Simulation summary

[HSE06] hexagonal close-packed titanium, substitutional Ni, 1 in 36: substitution energy E_sub = 0.4 eV
[MACE-MPA-0 (machine-learned potential)] ZrCu2Sn (space group P6_3/mmc): Hill shear modulus = 38.02 GPa, E_VRH = 103.8 GPa, elastic constant C11 = 176.6 GPa, elastic constant C12 = 135.3 GPa, elastic constant C13 = 77.90 GPa, elastic constant C33 = 214.6 GPa
[GGA-PBEsol] beta-RbCrCl3, (100) surface plane, 12.0 Å film (remark: not the ground state): ionization potential = 3.2 eV
[r²SCAN] Bi3InSe6 (space group P21/m): lattice constant a = 12.51 Å, cell length b = 4.164 Å, cell parameter along the c axis = 12.73 Å, angle between the a and c axes of the conventional cell = 100.9 °
[GGA-PBEsol] D022 niobium trialuminide, (100) surface plane, 5.7 Å film: density of states N(E) averaged over approximately E_F ± 0.2 eV = 0.703 states/eV per atom
[SG4] Nb4InSiC2 (space group P-6m2), neutral Nb interstitial, 32-atom cell, from the pure elements (remark: doubtful: it includes the strain energy of another functional's geometry): defect formation enthalpy ΔH_f = 1.3 eV
[r2SCAN+rVV10] Mn2CoGa (space group F-43m): density of states N(E) averaged over approximately E_F ± 0.4 eV = 0.390 states/eV per atom, spin polarization near E_F = 12.59 %, largest local magnetic moment (spin contribution) = 3.665 Bohr magnetons
[GGA-PBEsol] MnNiN2 (space group I-42d), Zn atom occupying a Ni lattice site, 1 in 8: substitution energy E_sub = 0.3 eV